DFT results

| compound | symmetry | theory | hole mass (harmonic mean over directions) [m_e] |
|---|---|---|---|
| TiSrN₂O₈ | C2/c | r²SCAN | 1.618 |